DFT results

Al3GaSc2N6 (P-1) / LAK / hole effective mass (harmonic mean over directions) 0.409 m_e